Computed values

PbTi2NbO6 (R32)
functional: r²SCAN
magnetic moment: 0.1 μB per atom

InVSe4 (P3m1), magnetic ordering: ferromagnetic
functional: PBE+D3(BJ)
magnetic moment: 0.2 μB per atom

TiTaO4 (P-4m2), on the lattice of ScTaO4
functional: LDA
magnetic moment: 0.1 μB per atom

B2 TiCu (Pm-3m), started as P4/mmm
functional: AM05
remark: doubtful: the cells may be in different spin or electronic states, so their differences needn't come from the stated change
magnetic moment: 0.4 μB per atom

KFeZr2O6 (Amm2)
functional: r²SCAN
remark: not the ground state
magnetic moment: 0.5 μB per atom

GdB2C2 (P4/mbm)
functional: GGA-PBE
magnetic moment: 1.4 μB per atom

CaFeO2 (P4/mmm), fixed CaCuO2 cell
functional: GGA-PBE
magnetic moment: 0.8 μB per atom

CrMnAs2 (Pnnm)
functional: LDA
magnetic moment: 1.1 μB per atom

Sr2TiRuO6 (I4/m), biaxially strained by +1.6% in the (001) plane
functional: AM05
magnetic moment: 0.2 μB per atom

Ba2HgFeS4 (P4/mmm), biaxially strained by +1% in the (110) plane
functional: r²SCAN
magnetic moment: 0.4 μB per atom

B2 FeRh (Pm-3m)
functional: WC
magnetic moment: 2.1 μB per atom
expt.: saturation moment per atom 1.85 μB (CsCl-type, polycrystal, 52.0 at.% Rh; high-temperature ferromagnetic phase, extrapolated to 0 K, magnetization)

ScFe6Ge6 (P6/mmm), ferromagnetic (0001) sheets with alternating magnetization
functional: r²SCAN
magnetic moment: 0.0 μB per atom

VCuI2F (P2/m), on the lattice of VCuBr2F
functional: LDA
magnetic moment: 0.6 μB per atom

PbBi2V2O9 (Cmc21)
functional: r²SCAN
magnetic moment: 0.0 μB per atom

VNbC2 (P-6m2), biaxially strained by -4.5% in the (0001) plane
functional: GGA-PBE
magnetic moment: 0.1 μB per atom

CoAuCu (P3m1), external pressure of 5 GPa
functional: GGA-PBE
magnetic moment: 0.0 μB per atom